HSE predicts that substitutional defect Ge_S in an unsupported 2H-MoS<sub>2</sub> sheet one monolayer thick has a most stable charge with Fermi level in mid gap of 0.00 e, a highest stable charge of 1 e and a lowest stable charge of -1 e.
HSE gives S adatom on free-standing monolayer 2H-MoTe<sub>2</sub> (remark: a charge is only barely stable) a most stable charge with Fermi level in mid gap of 0.00 e, a highest stable charge of 0.00 e and a lowest stable charge of -1 e.
HSE gives substitutional defect C_Se in an unsupported 2H-WSe<sub>2</sub> sheet one monolayer thick a most stable charge with Fermi level in mid gap of 0.00 e, a highest stable charge of 0.00 e and a lowest stable charge of -1 e.
rev-vdW-DF2 predicts that (O<sub>2</sub>)_Se in free-standing monolayer 2H-MoSe<sub>2</sub> has a most stable charge with Fermi level in mid gap of 0.00 e.